{"compound": "intermetallic TlBi", "space_group": "P2_1/m, monoclinic", "method": "r²SCAN", "E_f [eV per atom]": 0.01}
{"compound": "scandium hafnium boride ScHfB4", "space_group": "Pmma, orthorhombic", "system": "(014)-oriented surface", "method": "r²SCAN", "work function Φ [eV]": 4.01}
{"compound": "ordered Hg0.5Cd0.5I2", "space_group": "I-4, tetragonal", "method": "DFT-LDA", "E_f [eV per atom]": -0.38}
{"compound": "orthorhombic zinc germanium dinitride", "space_group": "Pna2_1, orthorhombic", "system": "temperature: 300", "method": "r²SCAN", "c-axis lattice thermal conductivity at 300 K from the Boltzmann transport equation with r2SCAN [W m⁻¹ K⁻¹]": 68.74}
{"compound": "ZnSn3O6", "space_group": "Ia-3", "method": "r²SCAN", "spectral width of the transparent region above the lowest plasmon frequency [eV]": 0.48, "hyperbolic window width ΔE [eV]": 0.00, "chroma √(a*² + b*²)": 12, "CIELAB lightness": 41, "a* (+ red, − green)": -11, "color coordinate b*": 4}
{"compound": "ZnBeGeSiN4", "space_group": "I-4, tetragonal", "method": "r²SCAN", "D_calc [g/cm3]": 4.93, "energy relative to competing phases [meV per atom]": 39, "cohesion energy [eV per atom]": 4.95}
{"compound": "Ag2Cd2GaAlTe3Se3", "space_group": "P1, triclinic", "method": "Meep, on r2SCAN with the gap of HSE06", "wire grid polarizer contrast ratio at 248 nm [dB]": 59.5, "pass-axis transmittance of the wire grid at 248 nm [%]": 40}
{"compound": "chromium orthoniobate", "space_group": "P-1, triclinic", "method": "HSEsol", "remark": "without LO-TO splitting", "maximum zone-center phonon frequency (no LO-TO splitting) [1/cm]": 846}
{"compound": "Lu5In5Te8Se2(0001) surface", "space_group": "R-3m, rhombohedral", "method": "r²SCAN", "E_vac − E_VBM [eV]": 3.31}
{"compound": "Be2GeSiN4", "space_group": "I-4, tetragonal", "method": "HSE", "lattice contribution to the a-axis thermal conductivity at 300 K (HSE06 + BTE) [W m⁻¹ K⁻¹]": 92.21, "BTE-calculated LTC along the b axis at 300 K using HSE06 [W m⁻¹ K⁻¹]": 92.21, "c-axis lattice thermal conductivity at 300 K from the Boltzmann transport equation with HSE06 [W m⁻¹ K⁻¹]": 112.39, "HSE06 BTE mean free path Λ_50 at 50% thermal conductivity accumulation at 300 K [nm]": 257.5, "direction-averaged LTC in the isotopically pure limit at 300 K (phonon BTE at the HSE06 level) [W m⁻¹ K⁻¹]": 115.45, "four-phonon scattering fraction for heat-carrying phonons at 300 K (BTE, HSE06) [%]": 1.2}
{"compound": "magnesium aluminium oxide spinel", "space_group": "Fd-3m, cubic", "system": "temperature: 300", "method": "Boltzmann equation in r2SCAN", "lattice thermal conductivity (κ_xx + κ_yy + κ_zz)/3 at 300 K (r2SCAN, BTE) [W m⁻¹ K⁻¹]": 35.80, "smallest principal value of the lattice thermal conductivity tensor at 300 K calculated with the r²SCAN functional [W m⁻¹ K⁻¹]": 35.8, "lattice thermal conductivity anisotropy ratio κ_max/κ_min at 300 K (BTE, r2SCAN)": 1.00, "mean relative phonon linewidth at 300 K (BTE, r2SCAN) [%]": 0.77, "r2SCAN BTE coherent share of κ_lat at 300 K [%]": 3.38, "experiment": "thermal conductivity 15 W/(m K) (ceramic)"}
{"compound": "Ti4SiN3", "space_group": "P63/mmc", "method": "r²SCAN", "r2SCAN Fermi-surface spread of the superconducting gap Δ_k, including any spin-orbit correction [%]": 43, "clean-limit λ_L (r2SCAN, SOC-corrected where applicable) [nm]": 58, "coherence length ξ of the defect-free superconductor [nm]": 54, "electron–phonon coupling constant times mean square phonon energy (r2SCAN, including any spin–orbit correction) [meV²]": 1069, "ω_log (r2SCAN, with any SOC correction) [meV]": 32.0}